Task: estimate the PBEsol result for GdFe₂ [F4̄3m] (remark: without LO-TO splitting).
Answer: top optical phonon 266 cm-1

Task: estimate the PBEsol result for ordered Hg₀.₈Mg₀.₂Se₀.₄Te₀.₆ [Imm2] (remark: without LO-TO splitting).
Answer: top optical phonon 266 cm-1

Q: What does PBEsol give for CdZrN₂ [R3̄m] (remark: without LO-TO splitting)?
A: The top optical phonon is 583 cm-1.

Q: What does HSE06 give for Sc₂TiZnC [P4/mmm] (remark: without LO-TO splitting)?
A: The top optical phonon is 562 cm-1.

Task: estimate the r²SCAN result for SrReGe [P4/nmm] (remark: without LO-TO splitting).
Answer: top optical phonon 263 cm-1

Task: estimate the PET-OMat-S (machine-learned potential) result for Rb₃K₃TeS₂Se₃ [R3] (under uniaxial strain of -0.75% in the [11̄00] direction) (remark: without LO-TO splitting).
Answer: top optical phonon 348 cm-1

Task: estimate the r²SCAN result for ordered Sc₀.₅In₀.₅N [C2/m] (remark: without LO-TO splitting).
Answer: top optical phonon 600 cm-1

Q: What does r²SCAN give for Ca2RuIrGaSi [Pmm2] (+4.5% shear strain between [010] and [100]) (remark: without LO-TO splitting)?
A: The top optical phonon is 361 cm-1.

Q: What does PET-OMAD-S (machine-learned potential) give for Ta3ZrW2 [P4/mmm] (remark: without LO-TO splitting)?
A: The top optical phonon is 181 cm-1.

Q: What does PET-MAD-S 1.6 (machine-learned potential) give for PbC₂Si₅ [Cm] (remark: doubtful: it relaxed to a cell whose proportions differ from the given one's by over 8%; without LO-TO splitting)?
A: The top optical phonon is 749 cm-1.

Q: What does r²SCAN give for AgSeF₆ [Fm3̄m] (lattice fixed to that of AgTeF₆) (remark: without LO-TO splitting)?
A: The top optical phonon is 446 cm-1.

Task: estimate the PET-MAD-S 1.6 (machine-learned potential) result for Na2HgSnCl6 [R3] (remark: without LO-TO splitting).
Answer: top optical phonon 233 cm-1

Task: estimate the HSE06 result for SrYAl₄ [I4̄m2] (remark: without LO-TO splitting).
Answer: top optical phonon 395 cm-1

Q: What does r²SCAN give for NaCdPTe₄ [I4̄] (remark: without LO-TO splitting)?
A: The top optical phonon is 352 cm-1.

Task: estimate the r²SCAN result for LaNiGa3 [I4mm] (remark: without LO-TO splitting).
Answer: top optical phonon 237 cm-1

Task: estimate the HSE06 result for Ta₃ZrC₄ [Pmmm] (remark: without LO-TO splitting).
Answer: top optical phonon 696 cm-1

Q: What does HSE06 give for PbCd₂ZnSe₄ [Pm] (-2.4% isotropic strain within the (001) plane) (remark: without LO-TO splitting)?
A: The top optical phonon is 208 cm-1.

Task: estimate the PBEsol result for L12 Ni₃Fe (+2.4% biaxial (001) strain at constant perpendicular cell length) (remark: without LO-TO splitting).
Answer: top optical phonon 262 cm-1

Q: What does r²SCAN give for ordered Sn₀.₅Ge₀.₅N [I4̄2d] (lattice fixed to that of ZnGeN₂) (remark: without LO-TO splitting)?
A: The top optical phonon is 985 cm-1.

Task: estimate the PBEsol result for ordered Sc₀.₅Ga₀.₅N [P2/m] (+2.4% isotropic strain within the (100) plane) (remark: without LO-TO splitting).
Answer: top optical phonon 680 cm-1

Task: estimate the PBEsol result for Ca₂N₂F [C2/c] (-1% isotropic strain within the (001) plane) (remark: without LO-TO splitting).
Answer: top optical phonon 1279 cm-1

Task: estimate the MACE-MPA-0 (machine-learned potential) result for Hf₂GaP [P6₃/mmc] (remark: without LO-TO splitting).
Answer: top optical phonon 346 cm-1

Q: What does r2SCAN+D3(BJ) give for Hf2TiSe4Te2 [P3m1] (remark: without LO-TO splitting)?
A: The top optical phonon is 286 cm-1.

Q: What does r²SCAN give for InGa2AlP4 [I-4] (remark: without LO-TO splitting)?
A: The top optical phonon is 423 cm-1.

Q: What does PBEsol give for Sc₃GaC [P6₃/mmc] (remark: without LO-TO splitting)?
A: The top optical phonon is 689 cm-1.

Q: What does r²SCAN give for PbB₂SnO₆ [R3̄] (under uniaxial strain of +3% in the [0001] direction, other dimensions fixed) (remark: without LO-TO splitting)?
A: The top optical phonon is 1218 cm-1.

Q: What does r²SCAN give for TaAu₅ [C2/m] (-1.5% isotropic strain within the (001) plane) (remark: without LO-TO splitting)?
A: The top optical phonon is 162 cm-1.

Task: estimate the LDA result for Ti₃PbB [Pm3̄m] (lattice fixed to that of Ti₃GaB) (remark: without LO-TO splitting).
Answer: top optical phonon 741 cm-1

Q: What does MACE-MPA-0 (machine-learned potential) give for Cs₂CdGeS₄ [I4̄] (remark: without LO-TO splitting)?
A: The top optical phonon is 330 cm-1.

Q: What does HSE03 give for CsAgAsCl₆ [C2] (remark: without LO-TO splitting)?
A: The top optical phonon is 321 cm-1.

Task: estimate the HSE06 result for TiO [P-62m] (+4.5% biaxial strain in the (0001) plane) (remark: without LO-TO splitting).
Answer: top optical phonon 538 cm-1

Task: estimate the HSE06 result for B₄NAs₂Bi [I4̄] (remark: without LO-TO splitting).
Answer: top optical phonon 826 cm-1